compound & case & functional & remark & result \\
\hline
LaAlO$_3$ (amorphous) & reaction Al-O + NH3 → Al-NH2 + H-O of one molecule with one Al-O bond, at one 1.78 Å bond picked for a low transition state and for a low product, with the attacked Al bonded to 4 O, and the leaving O to 3 Al and 1 La at angles of 91°, 92° and 175° to the bond, in the product & r²SCAN+rVV10 & a learned potential made the glass; other bonds change too & r(Al_attacked–O_leaving) 2.33 Å; d(Al–N) between the attacked atom and the N from the molecule 1.90 Å; N(molecule)–H(transferred) distance 1.74 Å; d(O_leaving–H_transferred) 1.00 Å \\
Al$_2$O$_3$ on InGaZn$_4$O$_7$ (both amorphous) & added O atom (bonded to 1 O at 1.46 Å and 1 Al at 1.80 Å with an angle of 105°; 0.3 Å into the amorphous Al2O3 from the interface) at interstitial O (charge 0; 0.3 Å into the amorphous Al2O3 from the interface) in a stack & HSE06 & one small model of the interface & O IAO charge (ground state) -0.51 e \\